amorphous phase of In-Ga-Zn-O with 3:2:1 cation stoichiometry, O atom (bonded to 4 In; 3.77 Å from the defect) at interstitial H (charge +1; as a hydroxyl; nearest metals Ga at 2.2 Å, Ga at 2.4 Å, Zn at 2.5 Å, In at 3.0 Å and In at 3.0 Å) / r²SCAN (remark: such values missed their lab check; a learned potential made the glass; the sign means little, as η is near 1) / quadrupole coupling C_Q of ¹⁷O 2.43 MHz / field-gradient asymmetry η 0.94
amorphous In-Zn-O with In:Zn = 5:1, O atom (bonded to 2 In and 1 Zn at 1.93 to 2.10 Å), defect-free, quenched sample 7 / r²SCAN (remark: such values missed their lab check; a learned potential made the glass) / quadrupole coupling C_Q of ¹⁷O 4.56 MHz / field-gradient asymmetry η 0.64
amorphous In-Ga oxide (In:Ga = 1:5), O atom (bonded to 2 Ga; 3.01 Å from the defect) at interstitial H (charge -1; as H on metal; nearest metals Ga at 1.9 Å, In at 1.9 Å, Ga at 3.0 Å, Ga at 3.2 Å and Ga at 3.5 Å) / LAK on r2SCAN geometries (remark: such values missed their lab check; a learned potential made the glass; usually not the lowest form at this charge) / quadrupole coupling C_Q of ¹⁷O 4.79 MHz
amorphous phase of In-Ga-Zn-O with 1:2:1 cation stoichiometry, O atom (bonded to 3 Ga; 2.05 Å from the defect) at an O vacancy (charge 0; the missing O was bonded to 1 In and 3 Ga; nearest metals Ga at 1.4 Å, In at 2.0 Å, Ga at 2.3 Å, Ga at 2.6 Å and Ga at 3.5 Å) / r²SCAN (remark: such values missed their lab check; a learned potential made the glass) / quadrupole coupling C_Q of ¹⁷O 5.77 MHz / field-gradient asymmetry η 0.29
amorphous Ga-Zn-O with Ga:Zn = 1:2, O atom (bonded to 2 Ga and 1 Zn; 3.62 Å from the defect) at an O vacancy (charge 0; the missing O was bonded to 1 Ga and 3 Zn; nearest metals Ga at 1.4 Å, Zn at 2.0 Å, Zn at 2.4 Å, Zn at 2.5 Å and Ga at 3.4 Å) / LAK on r2SCAN geometries (remark: such values missed their lab check; a learned potential made the glass; includes a lasting rearrangement of the glass) / quadrupole coupling C_Q of ¹⁷O 4.71 MHz
amorphous phase of In-Ga-Zn-O with 2:1:3 cation stoichiometry, O atom (bonded to 1 Ga and 3 Zn at 1.81 to 2.13 Å), defect-free, quenched sample 5 / HSE06 on r2SCAN geometries (remark: such values missed their lab check; a learned potential made the glass) / quadrupole coupling C_Q of ¹⁷O 4.27 MHz
amorphous In-Ga-O with In:Ga = 1:2, O atom (bonded to 1 In and 2 Ga; 3.63 Å from the defect) at an O vacancy (charge 0; the missing O was bonded to 1 In and 2 Ga; nearest metals Ga at 1.5 Å, In at 1.5 Å, Ga at 2.5 Å, Ga at 3.3 Å and In at 3.4 Å) / LAK on r2SCAN geometries (remark: such values missed their lab check; a learned potential made the glass) / quadrupole coupling C_Q of ¹⁷O 5.08 MHz
amorphous In-Zn-O with In:Zn = 1:2, O atom (bonded to 4 In at 2.06 to 2.25 Å), defect-free, quenched sample 6 / HSE06 on r2SCAN geometries (remark: such values missed their lab check; a learned potential made the glass) / quadrupole coupling C_Q of ¹⁷O -3.00 MHz
amorphous In-Ga-Zn oxide (In:Ga:Zn = 3:1:1), O atom (bonded to 3 In; 3.76 Å from the defect) at interstitial H (charge -1; as H on metal; nearest metals Zn at 1.6 Å, Ga at 1.8 Å, In at 3.1 Å, In at 3.3 Å and In at 3.3 Å) / r²SCAN (remark: such values missed their lab check; a learned potential made the glass; usually not the lowest form at this charge) / quadrupole coupling C_Q of ¹⁷O 5.72 MHz / field-gradient asymmetry η 0.41
amorphous Ga-Zn-O with Ga:Zn = 1:1, O atom (bonded to 2 Ga and 1 Zn; 3.10 Å from the defect) at an O vacancy holding one H (charge +1; as H on metal; the missing O was bonded to 1 Ga and 2 Zn; nearest metals Zn at 1.6 Å, Zn at 1.9 Å, Ga at 2.8 Å, Ga at 3.2 Å and Ga at 3.4 Å) / r²SCAN (remark: such values missed their lab check; a learned potential made the glass; includes a lasting rearrangement of the glass; the sign means little, as η is near 1) / quadrupole coupling C_Q of ¹⁷O -3.97 MHz / field-gradient asymmetry η 0.97
amorphous In-Ga-O with In:Ga = 2:1, O atom (bonded to 4 In at 2.08 to 2.34 Å), defect-free, quenched sample 5 / HSE06 on r2SCAN geometries (remark: such values missed their lab check; a learned potential made the glass; the sign means little, as η is near 1) / quadrupole coupling C_Q of ¹⁷O 1.78 MHz
amorphous phase of In-Ga-Zn-O with 2:3:1 cation stoichiometry, O atom (bonded to 1 In and 3 Ga at 1.81 to 2.28 Å), defect-free, quenched sample 8 / HSE06 on r2SCAN geometries (remark: such values missed their lab check; a learned potential made the glass) / quadrupole coupling C_Q of ¹⁷O -2.23 MHz